Calculated properties

hcp Cd in P6_3/mmc, r2SCAN-optimized geometry by LAK -> average Fermi velocity 15.9 ×10⁵ m/s
TaTe4 in P4/mcc, r2SCAN-optimized geometry by HSE06 (remark: without dispersion, so weakly bound layers or chains may lie too far apart) -> average Fermi velocity 5.93 ×10⁵ m/s
rock-salt LaS in Fm-3m, r2SCAN structure by HSE06 (remark: without dispersion, so weakly bound layers or chains may lie too far apart) -> average Fermi velocity 9.68 ×10⁵ m/s
Y3Cu4Si4 in Immm, r2SCAN structure, axes a < b < c by r²SCAN -> average Fermi velocity 6.07 ×10⁵ m/s
HgPd5P in P4/mmm, r2SCAN-optimized geometry by LAK -> average Fermi velocity 6.73 ×10⁵ m/s
Al4Li9 in C2/m, relaxed using the r2SCAN functional, b the shortest axis and a the longest by r²SCAN -> average Fermi velocity 7.56 ×10⁵ m/s
Zn2Ca in Imma, r²SCAN geometry, a < b < c setting by HSE06 -> average Fermi velocity 7.89 ×10⁵ m/s
Al2Zr3 in P4_2/mnm, r2SCAN-optimized geometry by LAK -> average Fermi velocity 2.51 ×10⁵ m/s